PET-MAD-S 1.6 (machine-learned potential) predicts that tetragonal Cl5STl2V in I4mm (remark: without LO-TO splitting) has a top zone-centre optical mode of 526 cm-1.
MACE-MPA-0 (machine-learned potential) predicts that orthorhombic AlAuO2 in Pna21 (remark: without LO-TO splitting) has a top zone-centre optical mode of 784 cm-1.
SevenNet-0 (machine-learned potential) predicts that tetragonal AlGeRh2Y in P4/nmm (remark: without LO-TO splitting) has a top zone-centre optical mode of 305 cm-1.
DFT-PBEsol gives cubic O6Pb2SnTi in Fm-3m (remark: without LO-TO splitting) a top zone-centre optical mode of 799 cm-1.
hybrid DFT (HSE06) predicts that Sr5Cu in P4/mmm (remark: without LO-TO splitting) has a top zone-centre optical mode of 108 cm-1.
DFT-PBEsol predicts that MnAu3In in P21/m (remark: without LO-TO splitting) has a top zone-centre optical mode of 176 cm-1.
DFT-PBEsol gives Rb2Li2ZrTe4 in C222 (remark: without LO-TO splitting) a top zone-centre optical mode of 372 cm-1.
MACE-MPA-0 (machine-learned potential) gives tetragonal STl in I4/mcm (remark: without LO-TO splitting) a top zone-centre optical mode of 283 cm-1.